Simulation summary

With DFT-r2SCAN, we obtain for Co13Ir2 [P-1] a theoretical energy gap of 0.00 eV.